DFT results

Mg5Ir6Al (Immm) / DFT (r2SCAN) / DOS near E_F (about ±0.4 eV) 0.645 states/eV per atom / G_Hill 85.97 GPa / aggregate Young's modulus Y (VRH) 220.5 GPa / Poisson's ratio (Voigt–Reuss–Hill average) 0.283 / polycrystalline longitudinal elastic wave velocity v_l 4.776 km s⁻¹ / isotropic aggregate V_S 2.629 km s⁻¹
monoclinic barium strontium oxide BaSr5O6 (No. 12) / hybrid DFT (HSE06) (remark: doubtful) / m_e* 0.50 mₑ